Simulation summary

crystal	space group	theory	remark	total magnetic moment per atom [Bohr magnetons per atom]
Cu3 La2 Pd1	Imm2	r²SCAN	-	0.00
ScVO4	Cmcm	r²SCAN	-	0.00
Zn5O2(AsO4)2	P-1	r²SCAN+U	-	0.00
La3 Ni1 Si3	Imm2	r²SCAN	the magnetic order is undecided	0.08
Ba1 Ge2 Rh2	I4/mmm	r²SCAN	-	0.00
Cu1 La1 O3	R-3c	r²SCAN+U	-	0.00
BaPbSi2O6	Cmcm	r²SCAN	-	0.00
Bf-TiB	-	r²SCAN	-	0.00
Cu1 Rh1 V6	Pm-3	r²SCAN	-	0.00
Fe12 Nd2 P7	P-6	r²SCAN	4f moments left out; the magnetic order is undecided	0.00
Mg2AgIn	Fm-3m	r²SCAN	-	0.00
As5 Sc6 Te1	C2/m	GGA-PBEsol	-	0.00
D019 La3Al	-	r²SCAN	-	0.00
Ag2 O3	Fdd2	r²SCAN+rVV10	-	0.00
LiMgNi2Ga2	P-3m1	r²SCAN	-	0.00
In1 S4 Sn2	R-3m	r²SCAN	-	0.00
GeVO(PO4)	P21/c	r²SCAN+U	-	0.00
B2 Os1 W2	Pnnm	r²SCAN	-	0.00
S1 Sb2 Se2	Pnma	r²SCAN+rVV10	-	0.00
Au4 Ca1 Cu2	I4/mmm	r²SCAN	-	0.00
Co4 Fe2 Ge1 Mn1	I4/mmm	r²SCAN	-	1.88
Cu1 Ge1 Si2 Sr2	Fmmm	r²SCAN+rVV10	-	0.00
Bi3O2S3	C2/m	r²SCAN	-	0.00
MgB2C2	Pnnm	r²SCAN	-	0.00